{"formula": "HfMnAu₆", "sg": "C2/m, no. 12", "xc": "WC", "calculated bandgap [eV]": 0.00}